{"compound": "KPbBiTeO6", "space_group": "R-3", "method": "r2SCANh", "formation energy [eV per atom]": -1.34}
{"compound": "Sr2FeTiO6", "space_group": "P4/mmm", "system": "neutral V_O defect, at the O-rich extreme", "method": "r2SCAN+U", "formation energy [eV]": 0.57}